First-principles data

Formula, Space group, Theory, Result
Tl₂Ag₂SnTe₄, "Fmm2, no. 42", r2SCAN+rVV10, average Bader volume of Tl 30.0 Å^3; average Bader volume of Ag 21.2 Å^3; average Bader volume of Sn 23.5 Å^3; average Bader volume of Te 37.5 Å^3
RbTl₂NbO₄, "Pmn2₁, no. 31", r2SCAN+rVV10, average QTAIM charge of Rb 0.84 e; average QTAIM charge of Tl 0.69 e; average QTAIM charge of Nb 2.64 e; average QTAIM charge of O -1.22 e
AgCmTe₂, "P4̄2₁m, no. 113", r2SCAN+rVV10, magnitude of the Cm spin magnetic moment with spin-orbit coupling 6.63 μ_B
CsRbZnBr₄, "P2₁/m, no. 11", r2SCAN+rVV10, mean atomic volume 35 Å3/atom